Calculated properties

* beta-thorium diarsenide: r²SCAN crystal density 8.73 g/cm³, formation energy ΔEcp relative to the most competing phases 14 meV/atom, cohesive energy 5.10 eV atom⁻¹, DOS at the Fermi level 0.30 per eV per atom
* tetragonal Cs2InBr5 (space group P4/mmm, tetragonal): r2SCAN+rVV10 heat of formation -1.57 eV atom⁻¹
* tetragonal ZnSiN2 (zinc silicon nitride) (space group P-42c, tetragonal), Cl at an interstitial site (Cl_{i}): the study of a defect (r2SCAN, against HSE06's band edges) defect formation energy at mid-gap under the most favorable growth conditions 8.85 eV, interstitial incorporation energy of chlorine from its elemental phase, with the Fermi level at the centre of the band gap 6.78 eV
* orthorhombic Ti3In2Pb (space group Pmma, orthorhombic), (0 0 1)-oriented surface, slab: large: BEEF-vdW, on RPBE's structures BEEF-vdW hydrogen adsorption energy E_ads 0.05 eV, BEEF-vdW nitrogen adsorption energy E_ads -1.21 eV, ΔE_H* − ΔE_N* from BEEF-vdW 1.25 eV
* tetragonal Ba2SrGe2O7 (space group I4/mmm, tetragonal): r²SCAN heat of formation -2.50 eV atom⁻¹
* rhombohedral ZnScInSnO6 (space group R3, rhombohedral), (01-15)-oriented surface: r²SCAN surface energy 1.53 J m-2
* tetragonal Ta2WRe4Al (space group I4/mmm, tetragonal), (1 1 4)-oriented surface: r²SCAN WF 4.86 eV
* monoclinic Ga31ZrO48 (space group Cm, monoclinic): r²SCAN (remark: with most of the surface rearranged) mean specific surface energy of the Wulff polyhedron 0.81 J m-2, largest {hkl} Wulff area fraction 55 %, ECS flatness 1.63, elongation of the Wulff shape 1, formation energy of a 5-nanometer particle -2.020 eV atom⁻¹